GGA-PBEsol predicts that tetragonal AlIn₂Mn₅ (I4/mmm) has a heat of formation of 0.1 eV atom⁻¹. rVV10 predicts that rhombohedral Sn₃In₂S₃Te₃ (R3m) has a heat of formation of -0.4 eV atom⁻¹. PET-OMat-S (machine-learned potential) predicts that monoclinic RuNiGe₂ (P2₁/m) has a heat of formation of -0.1 eV atom⁻¹. GGA-PBEsol gives HfCr3C2N2 (R-3m) (remark: not the ground state) a heat of formation of -0.4 eV atom⁻¹. MS2 predicts that orthorhombic Ga₂Ir₂Fe₂TiZr (I222) (remark: doubtful: it includes the strain energy of another functional's geometry) has a heat of formation of -0.6 eV atom⁻¹. r2SCAN+rVV10 gives orthorhombic MgRbCsI₄ (Cmmm) (remark: doubtful: it includes the strain energy of another functional's geometry) a heat of formation of -1.7 eV atom⁻¹. TM gives rhombohedral Ni₃Ba (R3̄m) (remark: doubtful: it includes the strain energy of another functional's geometry) a heat of formation of 0.1 eV atom⁻¹. MS-B86bl gives Ba2Ag4InGe3 (P-4m2) a heat of formation of -0.3 eV atom⁻¹. GGA-PBEsol gives monoclinic Au₉NiAg₂ (C2/m) a heat of formation of 0.0 eV atom⁻¹. r²SCAN gives cubic PtTbP (F4̄3m) a heat of formation of -1.2 eV atom⁻¹. vdW-DF-cx predicts that trigonal MnP₂Se₂ (P3̄m1) has a heat of formation of 0.1 eV atom⁻¹. HSE gives tetragonal AlGaCo (P4₂/mmc) (remark: doubtful: it includes the strain energy of another functional's geometry) a heat of formation of -0.2 eV atom⁻¹.